Computed values

r2SCAN+rVV10 predicts that a surface O atom (bonded to H and 2 La; accepting an H bond from O; level with the adsorbate-free surface's top heavy atom) beside the adsorbed product of the step O-H* + O-AlEt2* → (O)2AlEt* + C2H6 (earlier: AlEt3 monomer binds at O-H and loses Et as C2H6) on hydroxylated h-La2O3(0001) with 10.0 OH nm⁻² (adsorption density 0.83 nm⁻²) (remark: one of several forms of this termination; the surface is metastable, as it has a lower form; the product may have lower forms) has a bond length O-H of 0.96 Å, a shortest bond length O-La of 2.56 Å, a longest bond length O-La of 2.58 Å and a hydrogen-bond length from H to its acceptor (accepted from O) of 1.97 Å.
r2SCAN+rVV10 gives an O atom (in Cl2HOV; bonded to H and V; donating an H bond to O) of the adsorbed product of the step O-VCl3* + H2O → O-VCl2(OH)* + HCl (earlier: VCl4 binds at O-H and loses Cl as HCl) on (101)-oriented α-cristobalite SiO2 with a single-silanol surface concentration of 4.9 × 10¹⁴ cm⁻² (adsorption density 0.61 nm⁻²) (remark: the product may have lower forms) a bond length O-H of 0.99 Å, a bond length O-V of 1.72 Å, a hydrogen-bond length from H to its acceptor (donated to O) of 1.81 Å and a height above the adsorbate-free surface's top heavy atom of 1.4 Å.
r2SCAN+rVV10 predicts that a surface O atom (bonded to H, and to Si of the adsorbate; accepting an H bond from O; 0.4 Å above the adsorbate-free surface's top heavy atom) beside reacted Si2H6 (split into H3OSi (with OH from the slab, on Ge) and H4Si (with no bond to the surface)) on Ge(100)-(2×1) with every dimer capped by one OH and one H, the OH groups aligned on one side of the row (adsorption density 0.78 nm⁻²) (remark: other products may be lower) has a bond length O-H of 0.96 Å, a bond length O-Si (to the adsorbate) of 1.67 Å and a hydrogen-bond length from H to its acceptor (accepted from O) of 1.94 Å.
r2SCAN+rVV10 predicts that an O atom (bonded to H and P; donating an H bond to O) of intact adsorbed BuPO3H2 on OH-terminated amorphous Al2O3 (7.2 OH nm⁻²) (adsorption density 0.45 nm⁻²) (remark: one small patch, and a learned potential made the glass; the surface is metastable, as it has a lower form) has a bond length O-H of 1.08 Å, a bond length O-P of 1.53 Å, a hydrogen-bond length from H to its acceptor (donated to O) of 1.42 Å and a height above the adsorbate-free surface's top heavy atom of 1.4 Å.